{"formula": "α-quartz SiO2(0001) with 9.7 geminal silanols per nm²", "case": "surface O atom (bonded to Si; accepting an H bond from N, accepting an H bond from O; level with the adsorbate-free surface's top heavy atom) beside reacted HNEtMe (turned into C3H10N (with H from the slab, with no bond to the surface)), coverage 0.70 per nm²", "xc": "r2SCAN ΔSCF on r2SCAN+rVV10 geometries", "remark": "its lab check passed, but had no case like this; other products may be lower", "oxygen 1s ionisation energy referred to the adsorbate-free surface's vacuum level after calibration against a single measured line [eV]": 536.09, "O 1s core-level shift with respect to the substrate line [eV]": -1.92, "initial-state contribution to the O 1s core-level shift relative to the substrate peak [eV]": -1.61, "relaxation contribution to the O 1s chemical shift with respect to the substrate peak [eV]": -0.31}